Calculated properties

Pb3SeSnTe3 [P4/mmm, no. 123], Bi-on-Pb substitution (Bi_Pb) (next to 1 Se and 5 Te), 1/12 substitution | PW91 (remark: doubtful: it includes the strain energy of another functional's geometry) | substitutional energy 0.70 eV
rock-salt HLi, Ga-on-Li substitution (Ga_Li), 1/27 substitution | PBE | substitutional energy 3.13 eV
Al2AsSb [R3m, no. 160], Zn-on-Al substitution (Zn_Al) (next to 3 As and 1 Sb), 1/16 substitution | PBEsol | substitutional energy 0.63 eV
AlAsPY [Pmm2, no. 25], Te-on-P substitution (Te_P), 1/8 substitution | PBE (remark: doubtful: it includes the strain energy of another functional's geometry) | substitutional energy 0.12 eV
LiNRu [P63mc, no. 186], Mn-on-Ru substitution (Mn_Ru), +1.6% biaxial strain in the (0001) plane (indexed on the ordered cell), 1 in 8 | PBEsol (remark: doubtful) | substitutional energy -0.55 eV
Hf3N4O6Zr3 [Cm, no. 8], C-on-N substitution (C_N) (site 4 of 4), 1/8 substitution | PBEsol (remark: doubtful: it includes the strain energy of another functional's geometry) | substitutional energy 4.73 eV
C3NbTa2 [C2/m, no. 12], S-on-C substitution (S_C) (site 2 of 2), 1/15 substitution | r²SCAN+SOC (remark: doubtful: it includes the strain energy of another functional's geometry) | substitutional energy 1.04 eV
GaAl3N4 [P-43m], C substituting for N, 1 in 16 | revTPSS (remark: doubtful: it includes the strain energy of another functional's geometry) | substitutional energy 4.43 eV
C15 Co2Ta [Fd-3m, no. 227], Zn-on-Co substitution (Zn_Co), 1/16 substitution | PET-OMat-S (machine-learned potential) | substitutional energy 0.34 eV
HfS4Sn [P3m1, no. 156], Zr-on-Hf substitution (Zr_Hf), 1/4 substitution | r²SCAN+rVV10 (remark: doubtful: it includes the strain energy of another functional's geometry) | substitutional energy 0.07 eV
C4Si3Sn [P-43m, no. 215], B-on-C substitution (B_C), 1/16 substitution | r²SCAN | substitutional energy 1.61 eV
MgTe2Zn [P3m1, no. 156], N-on-Te substitution (N_Te) (next to 3 Mg and 1 Zn), 1/18 substitution | PBEsol | substitutional energy 1.32 eV
α′-Ag3In [Pm-3m], Cd substituting for In, 1 in 8 | PBEsol | substitutional energy -0.07 eV
Mg4Se3Te [P-43m, no. 215], Sb-on-Se substitution (Sb_Se), 1/12 substitution | LDA (remark: doubtful: it includes the strain energy of another functional's geometry) | substitutional energy 3.18 eV
α-cristobalite O2Si [P41212, no. 92], Ge-on-Si substitution (Ge_Si), 1/8 substitution | PBE | substitutional energy 3.72 eV
O5ScSiY [C2, no. 5], F-on-O substitution (F_O) (site 3 of 10), 1/20 substitution | PBEsol | substitutional energy 2.17 eV
Al7P3As4 [C2], Zn substituting for Al (site 2 of 4), 1 in 14 | vdW-DF2 (remark: doubtful: it includes the strain energy of another functional's geometry) | substitutional energy 1.60 eV
AlCuRu [F-43m, no. 216], Sn-on-Al substitution (Sn_Al), 1/8 substitution | PBEsol | substitutional energy 0.40 eV
Sb4Se3Te3 [P-1, no. 2], Cl-on-Se substitution (Cl_Se) (6-fold site), 1/9 substitution | PET-OMat-S+D3(BJ) (machine-learned potential) | substitutional energy -0.71 eV
HfZr3CN3 [R3m], S substituting for N (site 2 of 3), 1 in 12 | r²SCAN+rVV10 (remark: doubtful: it includes the strain energy of another functional's geometry) | substitutional energy 1.95 eV
dyscrasite (Ag3Sb) [Pmm2, no. 25], Mg-on-Ag substitution (Mg_Ag) (site 3 of 3), 1/24 substitution | r²SCAN (remark: doubtful: it includes the strain energy of another functional's geometry) | substitutional energy -0.66 eV
TiTaAl2 [Pmmm], Nb substituting for Ta, 1 in 8 | r²SCAN (remark: doubtful: it includes the strain energy of another functional's geometry) | substitutional energy -0.17 eV
rock-salt PbSe [Fm-3m], Ga substituting for Pb, 1 in 16 | r²SCAN (remark: doubtful) | substitutional energy 1.30 eV
AgCuTi2 [P4mm, no. 99], Nb-on-Ti substitution (Nb_Ti) (next to 2 Ag, 4 Cu and 8 Ti), 1/16 substitution | PBEsol | substitutional energy 0.46 eV
KSrVO4 [Pnma], Pb substituting for Sr, 1 in 4 | PBE | substitutional energy 4.22 eV
wurtzite AlP [P63mc, no. 186], Ge-on-P substitution (Ge_P), 1/18 substitution | PET-OMat-S (machine-learned potential) | substitutional energy 2.13 eV
WC-type NTa, O-on-N substitution (O_N), 1/18 substitution | SevenNet-l3i5 (machine-learned potential) | substitutional energy -0.94 eV
CCaNa4S [P-6m2, no. 187], As-on-S substitution (As_S), 1/4 substitution | LAK (remark: doubtful: it includes the strain energy of another functional's geometry) | substitutional energy 2.72 eV
Ir4In5Ga3 [P-43m], Ge substituting for Ga, 1 in 6 | r²SCAN | substitutional energy 0.34 eV
Ag11CuSn4 [Fmm2], As substituting for Sn (site 1 of 2), 1 in 8 | PBE | substitutional energy 0.40 eV
HfSi4C5 [I-4], B substituting for C (next to 4 Si), 1 in 20 | MACE-MPA-0 (machine-learned potential) | substitutional energy 1.34 eV
LaSe4Y3 [Pm-3m, no. 221], Zr-on-La substitution (Zr_La), 1/4 substitution | r²SCAN | substitutional energy 1.72 eV